We ran DD-PBE0 on HSE06 geometries on a substitutional Co impurity at the Ti site (Co<sub>Ti</sub>) in anatase TiO<sub>2</sub> (I4<sub>1</sub>/amd, no. 141) (charge 0, spin 1/2, about C2v symmetry, nucleus: Ti with 6 O at 1.94 to 1.96 Å, 3.74 Å from the atom with the most spin, mean of 2 alike) (remark: not checked against measurements; a lower, rearranged state exists) and found that its C<sub>Q</sub>(⁴⁷Ti) is 10.5 MHz.